Q: What does r2SCAN+rVV10 give for a surface W atom (bonded to 10 W, and to N of the adsorbate; 0.2 Å above the adsorbate-free surface's top heavy atom; one of 3 alike) beside intact adsorbed Zr(NMe2)4 on clean (110) surface of tungsten (θ = 0.88 nm⁻²) (remark: at best metastable, as a reacted form is lower)?
A: The shortest bond length W-W is 2.74 Å, the longest bond length W-W is 3.25 Å and the bond length W-N (to the adsorbate) is 2.30 Å.